According to PBEsol, the (100) surface of D023 MgAg3 (I4/mmm) (4.1 Å film) (remark: doubtful) has an electronic density of states near the Fermi level (within about 0.2 eV) of 0.455 states/eV per atom.
At the r2SCAN+rVV10 level, a (110) slab of SrMgLaIn (F-43m, #216) (11.2 Å film) shows an electronic density of states near the Fermi level (within about 0.2 eV) of 0.800 states/eV per atom.
According to HISS, a (11-20) slab of SrMg2Rh (R3m, #160) (9.2 Å film) has an electronic density of states near the Fermi level (within about 0.2 eV) of 0.462 states/eV per atom.
According to SCAN+rVV10, a (10-10) film of Ca2Ag (about 7 Å thick, with Mg for the outermost Ca) has an electronic density of states near the Fermi level (within about 0.2 eV) of 0.703 states/eV per atom.
At the r²SCAN level, a (110) slab of CaZn2Al2 (P4/nmm, #129) (8.3 Å film) (remark: doubtful) shows an electronic density of states near the Fermi level (within about 0.2 eV) of 0.429 states/eV per atom.
According to r²SCAN, Mg4ScRh5 (P4/mmm, #123) (remark: doubtful) has an electronic density of states near the Fermi level (within about 0.2 eV) of 0.491 states/eV per atom.
According to HSE06, a (10-11) slab of Ta3In2Se6 (R32, #155) (10.1 Å film) has an electronic density of states near the Fermi level (within about 0.2 eV) of 0.335 states/eV per atom.
At the HSE06 level, Sn4SbAs2 (I-42m, #121) shows an electronic density of states near the Fermi level (within about 0.2 eV) of 0.287 states/eV per atom.
According to HSEsol, a (110) slab of Y3ScAl4 (P4/mmm, #123) (7.4 Å film) has an electronic density of states near the Fermi level (within about 0.2 eV) of 0.670 states/eV per atom.
At the vdW-DF level, a (11-20) slab of Ni2SnSb (P-6m2, #187) (9.8 Å film) shows an electronic density of states near the Fermi level (within about 0.2 eV) of 0.633 states/eV per atom.
According to HSE06, a (100) slab of SrAgZn2In (Imm2, #44) (8.7 Å film) has an electronic density of states near the Fermi level (within about 0.2 eV) of 0.427 states/eV per atom.
According to SCAN+rVV10, the (100) surface of ZrRhPdAl (I-4m2) (6.2 Å film) has an electronic density of states near the Fermi level (within about 0.2 eV) of 0.677 states/eV per atom.
At the PBEsol level, the (100) surface of Mg5LaY2 (I4/mmm) (5.3 Å film) shows an electronic density of states near the Fermi level (within about 0.2 eV) of 1.187 states/eV per atom.
According to HSE06, the (10-10) surface of Ti6CuTe2 (P-62m) (18.3 Å film) has an electronic density of states near the Fermi level (within about 0.2 eV) of 0.607 states/eV per atom.
At the r2SCAN+SOC level, a (001) slab of epsilon1-Cu3Ge (Pmmn, #59) (13.5 Å film) shows an electronic density of states near the Fermi level (within about 0.2 eV) of 0.285 states/eV per atom.
According to HSE06, the (10-10) surface of Fe2CoNi3 (P-3m1) (8.5 Å film) (remark: doubtful: the cells may be in different spin or electronic states, so their differences needn't come from the stated change) has an electronic density of states near the Fermi level (within about 0.2 eV) of 0.273 states/eV per atom, a spin polarisation in the vicinity of the Fermi level of -16.34 % and a maximum atom-resolved spin moment of 3.321 Bohr magnetons.
According to OFR2, Pd has an electronic density of states near the Fermi level (within about 0.2 eV) of 2.241 states/eV per atom and a mean Fermi speed of 2.875 10⁵ m/s.
At the r2SCAN+rVV10+SOC level, a (110) slab of Y4CN (Imma, #74) (7.5 Å film) shows an electronic density of states near the Fermi level (within about 0.2 eV) of 0.798 states/eV per atom.
At the r2SCAN+SOC level, a (101) slab of W2Mo5 (I4/mmm, #139) (9.3 Å film) (remark: doubtful) shows an electronic density of states near the Fermi level (within about 0.2 eV) of 0.753 states/eV per atom.
At the r2SCAN+rVV10+SOC level, Ru4Pt (P6_3/mmc, #194) shows an electronic density of states near the Fermi level (within about 0.2 eV) of 0.932 states/eV per atom.
At the PBEsol level, a (11-20) slab of RbMnVBr6 (P312, #149) (13.3 Å film) shows an electronic density of states near the Fermi level (within about 0.2 eV) of 0.575 states/eV per atom, a spin polarisation in the vicinity of the Fermi level of 100 % and a maximum atom-resolved spin moment of 4.420 Bohr magnetons.
At the HSE06 level, a (110) slab of Fe3Co2Ni (P4mm, #99) (5.2 Å film) shows an electronic density of states near the Fermi level (within about 0.2 eV) of 0.217 states/eV per atom, a spin polarisation in the vicinity of the Fermi level of 17.16 % and a maximum atom-resolved spin moment of 3.325 Bohr magnetons.
According to r²SCAN, a (11-20)-oriented film of BaMgAu2 (about 14 Å thick (on the ordered crystal's own axes)) has an electronic density of states near the Fermi level (within about 0.2 eV) of 0.520 states/eV per atom.
At the rVV10 level, NiNb2S4Se2 (C2/m, #12) shows an electronic density of states near the Fermi level (within about 0.2 eV) of 0.206 states/eV per atom, a Voigt–Reuss–Hill shear modulus of 21.37 GPa, a Hill-averaged Young's modulus of 55.07 GPa and a νH of 0.289.